Simulation summary

compound & symmetry & functional & result \\
\hline
Zr$_{3}$OsCu & Cmcm, orthorhombic & DFT (r2SCAN) & avg. Bader vol. (Zr) 16.1 Å³; avg. Bader vol. (Os) 26.9 Å³; avg. Bader vol. (Cu) 16.8 Å³ \\
Nb$_{2}$CuZn & P4/mmm, tetragonal & DFT (r2SCAN) & avg. Bader vol. (Nb) 15.6 Å³; avg. Bader vol. (Cu) 15.1 Å³; avg. Bader vol. (Zn) 15.0 Å³ \\
Y$_{2}$CuAu$_{4}$Al$_{3}$ & P$\bar{4}$m2, tetragonal & DFT (r2SCAN) & avg. Bader vol. (Y) 16.4 Å³; avg. Bader vol. (Cu) 14.6 Å³; avg. Bader vol. (Au) 30.0 Å³; avg. Bader vol. (Al) 8.3 Å³ \\
C18H30O24Zn3 & C2 & r²SCAN+rVV10 & avg. Bader vol. (Zn) 8.9 Å³; avg. Bader vol. (H) 2.5 Å³; avg. Bader vol. (C) 7.9 Å³; avg. Bader vol. (O) 16.5 Å³ \\
CaAu$_{4}$Al$_{4}$ & P4$_{2}$/nmc, tetragonal & DFT (r2SCAN) & avg. Bader vol. (Ca) 15.1 Å³; avg. Bader vol. (Au) 31.0 Å³; avg. Bader vol. (Al) 8.5 Å³ \\
Nb$_{2}$CrCo$_{3}$ & R$\bar{3}$m, rhombohedral & DFT (r2SCAN) & avg. Bader vol. (Nb) 14.4 Å³; avg. Bader vol. (Cr) 11.3 Å³; avg. Bader vol. (Co) 12.9 Å³ \\
AgCo$_{3}$Pd$_{2}$Se$_{8}$ & R3m, rhombohedral & DFT (r2SCAN) & avg. Bader vol. (Ag) 21.6 Å³; avg. Bader vol. (Co) 10.4 Å³; avg. Bader vol. (Pd) 19.2 Å³; avg. Bader vol. (Se) 22.3 Å³ \\
La$_{4}$AgSn$_{8}$ & Pmm2, orthorhombic & DFT (r2SCAN) & avg. Bader vol. (La) 24.6 Å³; avg. Bader vol. (Ag) 22.9 Å³; avg. Bader vol. (Sn) 32.1 Å³ \\
In$_{2}$TiO$_{5}$ (indium titanate) & Cmcm, orthorhombic & DFT (r2SCAN) & avg. Bader vol. (In) 12.4 Å³; avg. Bader vol. (Ti) 7.3 Å³; avg. Bader vol. (O) 14.9 Å³ \\
Zr$_{2}$Ni$_{4}$ZnAl & P$\bar{3}$m1, trigonal & DFT (r2SCAN) & avg. Bader vol. (Zr) 13.7 Å³; avg. Bader vol. (Ni) 16.5 Å³; avg. Bader vol. (Zn) 13.7 Å³; avg. Bader vol. (Al) 8.0 Å³ \\
Na$_{4}$Yb$_{2}$GeP$_{4}$ & Cc, monoclinic & DFT (r2SCAN) & avg. Bader vol. (Na) 10.5 Å³; avg. Bader vol. (Yb) 17.7 Å³; avg. Bader vol. (Ge) 15.7 Å³; avg. Bader vol. (P) 39.1 Å³ \\
V$_{6}$Cr$_{2}$Ga & C2/m, monoclinic & DFT (r2SCAN) & avg. Bader vol. (V) 12.4 Å³; avg. Bader vol. (Cr) 14.2 Å³; avg. Bader vol. (Ga) 17.0 Å³ \\
TaPd6Cu & P4/mmm & DFT (r2SCAN) & avg. Bader vol. (Ta) 12.5 Å³; avg. Bader vol. (Pd) 15.6 Å³; avg. Bader vol. (Cu) 11.9 Å³ \\
NaIn$_{2}$PaTe$_{4}$ & P2/m, monoclinic & r²SCAN+rVV10 & avg. Bader vol. (Na) 10.3 Å³; avg. Bader vol. (In) 26.4 Å³; avg. Bader vol. (Pa) 23.5 Å³; avg. Bader vol. (Te) 43.5 Å³ \\
KY(SeO3)2 & Pnma & DFT (r2SCAN) & avg. Bader vol. (K) 20.1 Å³; avg. Bader vol. (Y) 12.6 Å³; avg. Bader vol. (Se) 17.1 Å³; avg. Bader vol. (O) 16.7 Å³ \\
NdPdSn & P$\bar{6}$2m, hexagonal & DFT (r2SCAN) & avg. Bader vol. (Nd) 20.3 Å³; avg. Bader vol. (Pd) 23.6 Å³; avg. Bader vol. (Sn) 25.3 Å³ \\
La$_{3}$U$_{2}$O$_{10}$ & P1, triclinic & r²SCAN+U & avg. Bader vol. (La) 17.6 Å³; avg. Bader vol. (U) 14.5 Å³; avg. Bader vol. (O) 13.1 Å³ \\
MgMnBr$_{4}$ & P2/m, monoclinic & r²SCAN+U+rVV10 & avg. Bader vol. (Mg) 5.9 Å³; avg. Bader vol. (Mn) 12.1 Å³; avg. Bader vol. (Br) 35.5 Å³ \\
ScZrPd$_{6}$ & P4/mmm, tetragonal & DFT (r2SCAN) & avg. Bader vol. (Sc) 10.0 Å³; avg. Bader vol. (Zr) 12.4 Å³; avg. Bader vol. (Pd) 17.4 Å³ \\
Cs$_{3}$Cd$_{2}$Br$_{7}$ & I4/mmm, tetragonal & r²SCAN+rVV10 & avg. Bader vol. (Cs) 39.1 Å³; avg. Bader vol. (Cd) 16.6 Å³; avg. Bader vol. (Br) 38.3 Å³ \\
La$_{2}$ZnNiO$_{6}$ & C2/m, monoclinic & r²SCAN+U & avg. Bader vol. (La) 17.1 Å³; avg. Bader vol. (Zn) 7.6 Å³; avg. Bader vol. (Ni) 6.5 Å³; avg. Bader vol. (O) 11.1 Å³ \\
ordered LaTe$_{0.8}$S$_{0.2}$ & I4/mmm, tetragonal & r²SCAN+rVV10 & avg. Bader vol. (La) 24.7 Å³; avg. Bader vol. (Te) 41.4 Å³; avg. Bader vol. (S) 32.0 Å³ \\
MgCO$_{3}$·3H$_{2}$O & P2$_{1}$/c, monoclinic & r²SCAN+rVV10 & avg. Bader vol. (Mg) 4.7 Å³; avg. Bader vol. (H) 1.7 Å³; avg. Bader vol. (C) 3.4 Å³; avg. Bader vol. (O) 16.6 Å³ \\
CrHBr$_{4}$ & C2/c, monoclinic & r²SCAN+U+rVV10 & avg. Bader vol. (Cr) 10.1 Å³; avg. Bader vol. (H) 3.7 Å³; avg. Bader vol. (Br) 33.7 Å³ \\